Computed values

According to r²SCAN with spin-orbit coupling, CuIn2S3I (space group #8) has a share of the conduction edge's spins on one axis in r2SCAN of 63 %, a spin splitting at the conduction edge in r2SCAN of 3 meV, a spin splitting at the valence edge in r2SCAN of 1 meV, a Rashba coefficient of the conduction edge in r2SCAN of 0.26 eV Å and a Rashba coefficient of the valence edge in r2SCAN of 0.05 eV Å. According to an optimally tuned hybrid (PBE-based), Sb2As2S5I2 (space group #5) has a tuned share of exact exchange at short range of 35.0 % and a spread of the Wannier function that it's tuned on of 2.82 Å². At the HSE06+D3 level, C5H4O3N4 (space group #1) shows a volume of 9.6 Å³ per atom. According to phonons alone in r²SCAN, at 300 K, Mg3CuAl3Si2 (space group P-62m) has a mean free path of electrons at 300 K in r2SCAN of 10.0 nm.